Formula, Symmetry, Functional, Lowest optical phonon frequency at Γ (imaginary shown as negative) [cm^-1]
AsSbSeTe2, Imm2, PET-OMat-S (machine-learned potential), -65.03